compound & space group & case & theory & remark & result \\
\hline
amorphous SiO2 surface with an OH density of 4.1 nm⁻² & - & MoO2Cl2 adsorbed on a full inhibitor layer of butylphosphonic acid (bound by BuPO3H2 + OH* → PC4H10O3* + H2O; 3.4 per nm²), 1.45 nm² cell & r2SCAN+rVV10 & one patch of a glass that a learned potential made; the slab has a lower form & shortest Mo–O distance between the molecule and an inhibitor (Mo in the molecule, O in the inhibitor) 2.31 Å; height of the precursor's Mo relative to the undisturbed layer's topmost non-H atom -1.9 Å; net Bader charge on the adsorbed molecule -0.06 e \\
CCCHCHCC* dissociation into CCHCHCC* and C* on the Al/Ni-terminated NiAl(110) surface & - & - & r2SCAN+rVV10//rev-vdW-DF2 & not checked against measurements & reaction energy for separately adsorbed reactants and products 0.49 eV \\
freestanding (011)-oriented nonpolar Pbcn Hf0.5Zr0.5O2 thin film with a thickness of 5 cation layers & - & indexed on a 4.9 × 5.7 × 5.2 Å cell, Hf and Zr in alternate planes, bare & r2SCAN on r2SCAN+rVV10 geometries & not checked against measurements; it may have no barrier to the lower form; only metastable & surface energy σ (mean of both faces) 1.81 J m-2; total energy relative to the bulk m-phase (P21/c) 968.9 meV per cation; absolute value of the vacuum-level discontinuity across the film 0.29 eV \\
Er-doped polar orthorhombic ZrO2 (Pca2₁) with Er on 6.25% of cation sites and charge-compensating vacancies on 1.56% of O sites & - & (111) film at 0% biaxial strain, one quasi-random Zr30Er2O63 cell & PBEsol & not checked against measurements & mean static dielectric constant at fixed strain 26.5; static relative permittivity ε_r along the film normal at constant strain 26.2; average high-frequency dielectric constant ε_∞ 5.42; static dielectric constant along the long a axis at fixed strain 22.3; ε_22(0), electronic plus ionic, at fixed strain 28.3; static dielectric tensor component ε_33 at fixed strain, with 3 along the polar axis c 28.9 \\
C15 Al2Sc & Fd-3m & - & HSE06 & not checked against measurements & spin-summed Fermi surface area 21.8 Å⁻²; v_F (Fermi-surface average) 6.01 ×10⁵ m/s; Fermi-level DOS per atom 0.441 states/(eV atom) \\
the reaction CH2CCH* → CHCCH* + H* on Si-terminated hexagonal MoSi2(10-11) & - & - & rev-vdW-DF2 & this method missed its lab check & E_a from the adsorbed reactant 0.72 eV \\
dmpd adsorbed on Ru(10-11) & - & dmpd: 2,4-dimethylpentadienyl & r2SCAN+rVV10//rev-vdW-DF2 & the same calculation in rev-vdW-DF2 missed its lab check & formation energy w.r.t. CH4(g) + H2(g) 4.08 eV \\
monoclinic HfO2 & P21/c & Al on Hf's site next to N on O's site, charge +3, spin 1/2, on the O site with 3 Hf at a mean 2.08 Å, about C1 symmetry, nucleus: Al with 4 O at 1.81 to 1.89 Å and 1 N at 1.92 Å, part of the defect, 1.92 Å from the atom with the most spin & r2SCAN on HSE06 geometries & - & ²⁷Al C_Q 10.9 MHz; Voronoi atomic spin population ρ 0.010 electrons \\
first intermediate in the aqueous cleavage of the Si-N bond of Si(NH2)2(OH)-NHSiH3 (a cluster model of silicon nitride) by HF with H3PO4 & - & 3 further explicit waters, etchant at 1 mol/L, its parts already together, associative path; at this point: adduct & ωB97M-V/SMD//B3LYP-D4 & - & Si-N WBO (bond to leaving group) 0.81; partial charge on the central Si from IAO population analysis 1.84 e; leaving-nitrogen IAO charge -1.18 e; Si–F Wiberg index for the newly created bond 0.50 \\
initially bare rutile TiO2(110), after replacing 2.6 O per nm² by 2 Br each & - & removal of one surface atom as TiBr4(g), 1.15 nm² cell & r2SCAN+rVV10 & not checked against measurements; a rebuilt layer, which a real surface needn't reach; an upper bound; sensitive to the slab's thickness & energy cost of removal at the easiest site found, with any ligands abstracted from the surface 4.20 eV \\
TiSi2 & Fddd & randomly placed interstitial O atoms, 6.2 per 100 lattice sites, atoms at rest, averaged over directions & r2SCAN + Kubo-Greenwood on PBEsol geometries & not checked against measurements; the interstitials may not be on their most stable site; another site could change it twofold or more & ρ_res 133 μΩ-cm; specific residual resistivity of the defects ρ_0/c 21 μΩ cm per % of sites \\
clean W(110) & - & reaction [C2H5S]* + Mo(CO)6 → [C2H5S]Mo(CO)5* + CO at a full inhibitor layer of ethanethiol (bound by EtSH → C2H5S* + ½ H2; 6.1 per nm²), 1.48 nm² cell, gas at 10 Pa & transition-state theory on r2SCAN+rVV10 & not checked against measurements; from a constrained structure, not a true saddle; the final products' energy is unknown; with estimated vibrations & base-10 logarithm of the per-site net rate in s⁻¹ at 150 °C, assuming no competing reactions -51.4; base-10 logarithm of the per-site net rate in s⁻¹ at 250 °C, assuming no competing reactions -42.1; base-10 logarithm of the per-site net rate in s⁻¹ at 350 °C, assuming no competing reactions -35.7 \\